DFT results

We ran TASK on Ba2AlTaO6 in Fm-3m (remark: doubtful) and found that its hole mass (harmonic mean over directions) is 1.387 m_e.
When KAuO2 in C2/m is calculated with PBEsol+D3(BJ), the hole mass (harmonic mean over directions) is 1.564 m_e.
We ran DFT-LDA on Mg4SnSiO8 in No. 216 (remark: doubtful) and found that its hole mass (harmonic mean over directions) is 3.326 m_e.
We ran r2SCAN+rVV10 on KTlPbI4 in No. 8 (remark: doubtful) and found that its hole mass (harmonic mean over directions) is 0.704 m_e.
We ran r2SCAN meta-GGA on CsRb2Na3Bi2 in R-3m (remark: doubtful) and found that its hole mass (harmonic mean over directions) is 1.003 m_e.
When Zn2SiO4 in I-42m is calculated with rSCAN, the hole mass (harmonic mean over directions) is 1.778 m_e.
When PbB2Se2S2 in No. 5 is calculated with r2SCAN meta-GGA (remark: doubtful), the hole mass (harmonic mean over directions) is 0.561 m_e.
We ran LAK on Mg2CdHgSe4 in No. 121 and found that its hole mass (harmonic mean over directions) is 0.398 m_e.
When BaHSI in No. 186 is calculated with GGA-PBEsol (remark: doubtful), the hole mass (harmonic mean over directions) is 2.614 m_e.
We ran r2SCAN meta-GGA on Rb4PdPtSe4 in No. 12 (remark: doubtful) and found that its hole mass (harmonic mean over directions) is 1.569 m_e.
When ZnInGaS4 in No. 82 is calculated with GGA-PBEsol, the hole mass (harmonic mean over directions) is 0.414 m_e, the shear modulus (Hill average) is 25.19 GPa, the Young's modulus (Hill average) is 63.23 GPa, the elastic constant C11 is 64.39 GPa and the elastic constant C12 is 38.55 GPa.
When TaNb3N4 in No. 8 is calculated with optB88-vdW (remark: doubtful), the hole mass (harmonic mean over directions) is 0.855 m_e.
When YCd2BiO6 in No. 146 is calculated with r2SCAN+rVV10, the hole mass (harmonic mean over directions) is 3.489 m_e.
We ran r2SCAN+D3(BJ) on SbAs3O4F4 in P1 and found that its hole mass (harmonic mean over directions) is 1.734 m_e, its shear modulus (Hill average) is 9.94 GPa, its Young's modulus (Hill average) is 23.52 GPa, its highest zone-centre vibration of the computed cell is 791.4 cm⁻¹ and its Poisson's ratio (Hill average) is 0.183.
We ran GGA-PBEsol on AlFeB2O6 in No. 148 (remark: not the ground state; doubtful) and found that its hole mass (harmonic mean over directions) is 2.646 m_e.
We ran TASK on KNa2BP2 in No. 139 and found that its hole mass (harmonic mean over directions) is 1.154 m_e.
We ran TASK on LaAgCdAs2 in No. 156 and found that its hole mass (harmonic mean over directions) is 0.243 m_e.
We ran MS-PBEl on BaCaMo2O8 in No. 82 and found that its hole mass (harmonic mean over directions) is 2.834 m_e and its energy of mixing from CaMoO4 and BaMoO4 in the I41/a structure is 29.00 meV/atom.
We ran GGA-PBEsol on La3ScSe4O4 in C2 (remark: doubtful) and found that its hole mass (harmonic mean over directions) is 0.418 m_e.
We ran TASK on AlInB2PAs3 in No. 8 and found that its hole mass (harmonic mean over directions) is 0.251 m_e.
We ran AM05 on zinc tantalate (ZnTa2O6) in No. 12 (remark: doubtful) and found that its hole mass (harmonic mean over directions) is 1.883 m_e.
We ran TASK on Na2SnTeO6 in R3 (remark: doubtful) and found that its hole mass (harmonic mean over directions) is 5.649 m_e.
We ran r2SCAN meta-GGA on YAlIn2F8 in No. 2 (remark: doubtful) and found that its hole mass (harmonic mean over directions) is 1.097 m_e.
When In3Al2GaN6 in No. 12 is calculated with TASK, the hole mass (harmonic mean over directions) is 0.568 m_e.